DFT results

1. ordered Hf0.5Zr0.5O2 [Pc, #7], complex of interstitial H and Ga at the Hf position, chemically ordered alloy, most stable configuration at every charge state: DD-r²SCAN (remark: not checked against measurements) lowest principal value of the force dipole tensor at defect charge q = 0 (positive when it dilates the crystal) -5.8 eV, intermediate principal elastic dipole component, charge 0 (sign convention: positive = expansive) -0.5 eV, maximum eigenvalue of the elastic dipole tensor P_ij for q = 0 (positive = expansive) 8.8 eV
2. bilayer of α-In2Se3-type Al2Se3 (fourfold side up) on α-In2Se3-type Al2Se3 (fourfold side down) midway between AbBcA BaCcB and AbBcA CbAaC stacking, registry given bottom first, anions in caps: LDA (remark: not checked against measurements) energy measured from that of the AbBcA BaCcB stacking sequence 14.10 meV per unit cell, spacing of the atomic planes bounding the van der Waals gap 3.262 Å
3. amorphous SiO2 with a surface OH density of 4.1 nm⁻², band of the Si-O stretch of OH bonded to Mo and Si (mixed with the Si-O stretch of OH bonded to Si; one mode per cell) at the reacting site before the step O-H* + O-MoOCl3* → (O)2MoOCl2* + HCl (earlier: MoOCl4 binds at O-H and loses Cl as HCl), cell area 1.5 nm²: r²SCAN+rVV10 (remark: such values missed their lab check in r2SCAN+rVV10; one small patch, and a learned potential made the glass) wave number (harmonic) 899 cm⁻¹
4. Mg substituting for Si at the coincidence interface of Si-terminated CoSi2(111) with β-Si3N4(0001), one solute atom per 0.49 nm², matched at 4:1 surface cells, rotated by 0°, Si3N4 strained by -1.2% and -1.2%: RPBE (remark: the same calculation in r2SCAN missed its lab check; an idealized interface, with no sites tried inside the Si3N4; depends on the coverage, as the cell is narrow; the fracture surfaces are metastable) ΔW_sep per solute atom (Rice-Wang), solute on the CoSi2 fracture surface, negative for embrittlement -0.30 eV